Calculations on LuIn3C3 (P63/mmc) with SG4 (remark: doubtful: the gap is so narrow that the bands may be inverted) yield an average electron effective mass of 0.06 m0. Calculations on orthorhombic BAl$_6$P$_2$As$_5$ (#44) ((001)-plane biaxial strain: +1%) with DFT (PBEsol) yield an average electron effective mass of 0.33 m0. Calculations on 2H delafossite YCuO$_2$ ((10$\bar{1}$0)-plane biaxial strain: -1.2%) with DFT (PBEsol) yield an average electron effective mass of 0.71 m0. With DFT (PBEsol), we obtain for trigonal PbZn$_7$S$_7$Se (#156) an average electron effective mass of 0.93 m0. Calculations on monoclinic K$_4$Co$_7$O$_{16}$ (#4) with HSE06 hybrid DFT (remark: doubtful: the cell isn't fully relaxed) yield an average electron effective mass of 7.77 m0. With r2SCAN meta-GGA, we obtain for monoclinic Ag$_2$AlInO$_4$ (#10) an average electron effective mass of 0.39 m0. With DFT (PBEsol), we obtain for cubic Pb$_6$SiO$_8$ (#216) an average electron effective mass of 0.44 m0. With DFT (PBEsol), we obtain for trigonal In$_6$GaAlN$_8$ (#156) ((0001)-plane biaxial strain: +2.4%) (remark: doubtful: the gap is so narrow that the bands may be inverted) an average electron effective mass of 0.04 m0. Calculations on triclinic C$_{10}$H$_7$P$_3$ (#2) with DFT-LDA yield an average electron effective mass of 1.30 m0. With DFT (PBEsol), we obtain for HfTi7O16 (P1) an average electron effective mass of 1.57 m0. Calculations on monoclinic WSSe (#6) with GFN1-xTB (tight binding) (remark: doubtful: it relaxed to a cell whose proportions differ from the given one's by over 8%) yield an average electron effective mass of 0.74 m0. With OFR2, we obtain for cubic Ba$_2$ZrPdO$_6$ (#225) (remark: doubtful) an average electron effective mass of 0.37 m0. With r2SCAN meta-GGA, we obtain for CdAl2O4 (P21/m) an average electron effective mass of 0.39 m0. With DFT-LDA, we obtain for rhombohedral indium fluoride (#167) ((0001)-plane biaxial strain: -3%) an average electron effective mass of 0.60 m0. Calculations on tetragonal GaAl$_4$As$_2$Sb$_3$ (#119) (-1.5% biaxial strain in (001), no Poisson relaxation) with r²SCAN+D4 (remark: doubtful) yield an average electron effective mass of 0.29 m0. Calculations on C7H5P (Pc) with r²SCAN+rVV10 yield an average electron effective mass of 2.03 m0. Calculations on orthorhombic Cs$_2$ZnClI$_3$ (#71) with r2SCAN meta-GGA yield an average electron effective mass of 0.50 m0. Calculations on orthorhombic nitrogen (#63) (under an applied pressure of 1.5 GPa) with r²SCAN+D3(BJ) yield an average electron effective mass of 1.69 m0. With SCAN, we obtain for monoclinic Al$_8$N$_2$AsP$_3$Sb$_2$ (#5) (remark: doubtful) an average electron effective mass of 0.24 m0. Calculations on monoclinic zirconia (uniaxially strained by -4.5% along [001]) with r2SCAN meta-GGA (remark: doubtful) yield an average electron effective mass of 1.63 m0. Calculations on C8H8N2S2 (C2/c) (at 3 GPa) with TASK (remark: doubtful) yield an average electron effective mass of 1.36 m0. With r2SCAN meta-GGA, we obtain for chalcopyrite zinc silicon arsenide (uniaxially strained by +2.4% along [001]) an average electron effective mass of 0.32 m0. Calculations on cubic BeHg$_3$S$_4$ (#215) with DFT (PBEsol) yield an average electron effective mass of 0.07 m0. Calculations on trigonal SrTeWO$_6$ (#143) with mTASK (remark: doubtful) yield an average electron effective mass of 2.76 m0. Calculations on triclinic PdTe$_2$Br$_6$ (#2) with rSCAN yield an average electron effective mass of 0.82 m0. Calculations on AgK4RbAs2 (R-3m) with r2SCAN meta-GGA yield an average electron effective mass of 0.22 m0. Calculations on Al4ZrGeS10 (Amm2) (+0.5% biaxial strain in the (100) plane) with DFT (PBEsol) (remark: doubtful) yield an average electron effective mass of 0.73 m0. Calculations on orthorhombic Cd$_5$MgSTe$_5$ (#25) with DFT (PBEsol) yield an average electron effective mass of 0.09 m0. With r²SCAN+D3(BJ), we obtain for triclinic C$_4$H$_{20}$B$_4$Br$_2$N$_2$O$_6$ (#2) (under an applied pressure of 3 GPa) (remark: doubtful) an average electron effective mass of 9.20 m0. Calculations on monoclinic ZnBi$_2$O$_4$ (#12) with DFT (PBEsol) (remark: doubtful) yield an average electron effective mass of 0.85 m0. Calculations on rhombohedral Zn$_3$Al$_2$Se$_6$ (#146) with DFT (PBEsol) yield an average electron effective mass of 0.14 m0. With LAK, we obtain for monoclinic silver carbonate an average electron effective mass of 0.69 m0.